DFT results

DFT-PBEsol predicts that the (10-10) surface of Cd3SSe2 (P63mc) (3.7 Å film) has an electron affinity of 3.84 eV.
OFR2 gives monoclinic ordered Hf2.5Zr0.5Co (Cm) a calculated band gap of 0.00 eV.
DFT-HSE06 predicts that a platinum atom occupying a zinc lattice site in chalcopyrite ZnSiAs2 (I-42d) (sublattice concentration 1/10) has a lattice constant a of 5.676 Å, a lattice constant c of 10.73 Å, a mean distance from the doped site to its 4 nearest neighbours of 2.426 Å and a change in volume per atom of -0.265 %.
DFT-r2SCAN gives a neutral vacant astatine site (site 1 of 4) in monoclinic CdAt3 (C2) (32-atom host supercell) a net spin moment of the cell of 1 μB and a largest spin moment on one atom of 0.146 μB.
TASK gives a nanosheet of rhombohedral Al2B4N5P (R3) (2L) a calculated smallest direct gap of 1.725 eV.
DFT-HSE06 predicts that a (100) film of LaPdSb2 (about 9 Å thick, with Bi for the outermost Sb) has a calculated band gap of 0.00 eV.
CAM-B3LYP gives a phosphorus atom occupying a sulfur lattice site in cubic CaPd3S4 (Pm-3n) (sublattice concentration 1/16) a calculated widest gap near the Fermi level of 2.047 eV, a calculated gap between filled and empty levels of 2.047 eV, a net spin moment of the cell of 1 μB and a largest spin moment on one atom of 0.460 μB.
AM05 gives the (100) surface of SrPd2Si2 (I4/mmm) (6.4 Å film) (remark: doubtful: it includes the strain energy of another functional's geometry) a surface energy of 1.18 J/m².
revTPSS predicts that hexagonal Nb2GaB (P6_3/mmc) has a density of states within about 0.4 eV of the Fermi level of 0.306 states/eV per atom.
EAM (force field) gives hexagonal CoPdNi2 (P-6m2) a bulk modulus of 152 GPa.
AM05 gives a (001)-oriented slab of MgYPd (roughly 13 angstroms thick, using the ordered phase's crystallographic axes) a work function of 2.41 eV.
DFT-PBEsol gives a neutral vacant hafnium site in trigonal HfTiN (P3m1) (27-atom host supercell) a density of states within about 0.4 eV of the Fermi level of 0.764 states/eV per atom.